DFT (PBEsol) gives Se on O's site in wurtzite ZnO (P63mc) (neutral) a distance from Se to Zn (the 3 nearest Zn) of 2.31 Å, a stretching force constant between Se and Zn (the 3 nearest Zn) of 7.7 eV/Å², a distance from Se to Zn (the 4th nearest Zn) of 2.34 Å and a stretching force constant between Se and Zn (the 4th nearest Zn) of 6.6 eV/Å².
HSE06-D3(BJ)//r2SCAN+rVV10 predicts that the etch step (*N)2(*NH)Si(NH2) + HCl(g) → (*N)(*NH)SiCl(NH2) + *NH (HCl breaking the Si-N back bond (to *N)) on β-phase Si3N4(0001) with mixed surface termination, 6.0 NH2 plus 6.0 NH per nm² (1.50 nm² cell) (remark: not checked against measurements) has a reaction energy (from the separated reactants to the product) of 0.58 eV.
rev-vdW-DF2//r2SCAN+rVV10 gives the reaction [C6H5S]* + HfCp(NMe2)3 → NMe2* + [C6H5S]Hf(C5H5)(NMe2)2 (HfCp(NMe2)3 = (cyclopentadienyl)tris(dimethylamido)hafnium) at a full inhibitor layer of benzenethiol (bound by PhSH → C6H5S* + ½ H2; 5.4 per nm²), less one molecule per cell, on bare Cu(111) slab (1.48 nm² cell) (remark: not checked against measurements; a surface atom is drawn up, over an unknown barrier) a reaction energy (from the separated reactants to the adsorbed products) of 1.36 eV.
ωB97M(2)//PBE0-D3(BJ) predicts that the gas-phase reaction TeH(NHMe) → Te + MeNH2 (remark: not checked against measurements; the products need a change of spin) has an activation enthalpy at 298 K (one step) of 146.3 kJ/mol.
ωB97M-V//r2SCAN+rVV10 gives SF6 adsorbed on Si(100)-(2×1), with one Cl on each dimer atom (coverage 0.85 per nm², intact) (remark: not checked against measurements) an adsorption energy (negative if bound) of -0.19 eV.
ωB97M-V//ωB97X-D3(BJ) predicts that the gas-phase dissociation SnMeF → SnF + CH3 (remark: not checked against measurements) has a bond dissociation energy at 0 K of 2.42 eV.
ωB97M-V//ωB97X-D3(BJ) gives the gas-phase dissociative ionization e⁻ + GeH3(NHtBu) → GeH3 + NHtBu⁺ (rearranged) + 2 e⁻ (remark: not checked against measurements) a thermochemical threshold energy at 0 K of 8.19 eV.
r2SCAN+rVV10//rev-vdW-DF2 predicts that the reaction (Cp)* + O* → cyclo[CCHCHCHCH]* + OH* on Ru(10-11) (remark: the same calculation in rev-vdW-DF2 missed its lab check) has an activation barrier from the separately adsorbed reactants of 1.55 eV.
ωB97M-V/SMD//B3LYP-D4 with 12 explicit outer waters gives the aqueous half-reaction [MnCl(H2O)5]²⁺ + e⁻ ⇌ [MnCl(H2O)5]⁺ (remark: the method's mean absolute error on like measurements is 0.19 V) a standard reduction potential vs SHE of 1.52 V.
r2SCAN ΔSCF on HSE06 geometries predicts that an O atom (bonded to 2 Si at 1.67 Å and 1 La at 2.76 Å; 2.5 Å into the amorphous SiO2 from the interface) in a stack of a-La2O3 on a-SiO2 (remark: atoms' shifts narrowly missed their lab check; one small model of the interface; includes this model's interface dipole) has a core-level O 1s binding-energy shift (relative to the mean line inside the amorphous La2O3) of 4.29 eV.
r2SCAN+rVV10 predicts that the etch step (*O)3Si(OH) + HF(g) → (*O)2SiF(OH) + *OH (HF breaking the Si-O back bond, with a neighbouring group of the surface as the proton's relay) on silanol-terminated alpha-cristobalite SiO2 (101) surface, 4.9 OH nm⁻², all single silanols (1.63 nm² cell) (remark: not checked against measurements) has an adsorption energy before reaction (negative if bound) of -0.72 eV, a reaction energy (from the separated reactants to the product) of 0.16 eV and a reaction energy (from the separated reactants to the product, at the best site found) of -0.47 eV.
DFT (r2SCAN) gives an O atom (bonded to 4 Zn; 2.97 Å from the defect) at interstitial H (charge -1; as H on metal; nearest metals Zn at 1.6 Å, Zn at 2.0 Å, Zn at 2.5 Å, Zn at 2.7 Å and Zn at 3.1 Å) in amorphous 1:1:4 indium-gallium-zinc oxide (remark: not checked against measurements; a learned potential made the glass; usually not the lowest form at this charge; without the cell's charged background, about 0.2 eV higher per unit of positive charge; with the core hole its sign may differ) an initial-state O 1s binding-energy shift (relative to its element's mean in the defect-free film) of -0.11 eV and an initial-state O 1s binding-energy shift (relative to the same atom without the defect) of -0.10 eV.